DFT results

With DD-r2SCANH+SOC, we obtain for AlGaNb<sub>2</sub>O<sub>8</sub> (Cm, monoclinic) a calculated bandgap of 6.10 eV.
With HSE06, we obtain for GeSi<sub>3</sub> (P-4m2, tetragonal) (+2.4% uniaxial strain along [100], other dimensions held) a calculated bandgap of 0.96 eV.
Calculations on RbTlGeCl<sub>5</sub>Br (Imm2, orthorhombic) with HSE06 yield a calculated bandgap of 3.00 eV.
Calculations on L21 Co<sub>2</sub>FeAl (+1.5% uniaxial strain along [111]) with HSE06 yield a calculated bandgap of 0.00 eV.
Calculations on AuRhCu<sub>2</sub> (P4/mmm, tetragonal) with vdW-DF-cx yield a calculated bandgap of 0.00 eV.
With PBEsol, we obtain for stannite CZGeS (+2.4% uniaxial strain along [001]) a calculated bandgap of 0.38 eV. Measurements on unstrained Cu2ZnGeS4 (stannite, I-42m) find a band gap of 2.25 eV (300 K, direct).
With HSE06, we obtain for ZnIr<sub>2</sub>S<sub>4</sub> (Fd-3m, cubic) (on the lattice of ZnIr2Se4) a calculated bandgap of 1.97 eV.
Calculations on WMo<sub>3</sub>Se<sub>4</sub>Te<sub>4</sub> (P3m1, trigonal) (+2.25% shear strain between [1-100] and [11-20]) with revPBE0+SOC yield a calculated bandgap of 1.11 eV.
Calculations on strontium hafnium oxide (Cmcm, orthorhombic) with DD-r2SCANH+SOC yield a calculated bandgap of 5.71 eV. As measured, SrHfO3 (cubic perovskite, Pm-3m) has a band gap of 6.1 eV.
Calculations on AgAlB<sub>4</sub> (P6/mmm, hexagonal) with r²SCAN yield a calculated bandgap of 0.00 eV.
Calculations on Ru<sub>2</sub>CuAl<sub>6</sub> (P-3m1, trigonal) with r²SCAN yield a calculated bandgap of 0.00 eV.
Calculations on Li2NaAsBr6 (R-3, no. 148) with LDA yield a calculated bandgap of 3.02 eV.
Calculations on InGa<sub>2</sub>AlP<sub>4</sub> (P-42m, tetragonal) (+1% biaxial strain in the (001) plane) with TASK yield a calculated bandgap of 2.09 eV.
With PBEsol+DMFT, we obtain for PdNO<sub>2</sub>F<sub>6</sub> (Cmmm, orthorhombic) (at 1.5 GPa) a calculated bandgap of 0.00 eV.
With MS2, we obtain for Co<sub>3</sub>RhSi<sub>8</sub> (P422, tetragonal) a calculated bandgap of 0.00 eV.
Calculations on CsAlSeS (Ama2, orthorhombic) (+1% uniaxial strain along [001], other dimensions held) with r2SCAN50 yield a calculated bandgap of 6.32 eV.
With optB86b-vdW, we obtain for hexagonal cadmium(II) selenide (-1.5% biaxial strain in the (0001) plane, other dimensions held) a calculated bandgap of 0.52 eV. In the lab, unstrained CdSe (α, P63mc) shows a band gap of 1.74 eV (298 K).
With BEEF-vdW, we obtain for TiTa2VC3 (R3m) a calculated bandgap of 0.00 eV.
With HSE06, we obtain for Cd<sub>2</sub>ZnO<sub>3</sub> (Cc, monoclinic) a calculated bandgap of 1.26 eV.
Calculations on L12 trinickel silicide (+2% uniaxial strain along [110], other dimensions held) with HSE03 yield a calculated bandgap of 0.00 eV. Experimentally, unstrained Ni3Si (Pm-3m) has a band gap of 0 eV (metallic, no gap).
With evGW@r2SCAN, we obtain for AgHfNbO5 (C2/c) a calculated bandgap of 4.61 eV.
With GLLB-SC, we obtain for rock-salt magnesium selenide (Fm-3m, cubic) (+1.2% uniaxial strain along [001]) a calculated bandgap of 3.84 eV. Experimentally, unstrained MgSe (zincblende, F-43m) has a band gap of 4.0 eV.
Calculations on Sr<sub>2</sub>ScAg<sub>3</sub> (P4/mmm, tetragonal) with PBEsol yield a calculated bandgap of 0.00 eV.
With PBEsol, we obtain for stolzite (lead tungsten oxide) a calculated bandgap of 3.16 eV. Measurements on PbWO4 (I41/a) find a band gap of 3.9 eV (scheelite).